With LDA, we obtain for wurtzite GaAs in P6₃mc a Voigt–Reuss–Hill shear modulus of 43.67 GPa, a polycrystalline Young's modulus (Hill) of 109.9 GPa, a relative energy vs. the sphalerite-type polymorph of 12.18 meV atom⁻¹, a Poisson's ratio νH in the Hill approximation of 0.258 and an estimated Vickers hardness (empirical correlation) of 6.594 GPa. Experiment gives GaAs (F-43m) a shear modulus of 46.6 GPa and a Poisson's ratio of 0.25. Experiment gives GaAs (phase not stated) a Knoop hardness of 750 kgf/mm² (single crystal, 25 g indentation load). Experiment gives GaAs (zincblende, F-43m) a Young's modulus of 120.4 GPa (isotropic polycrystal average).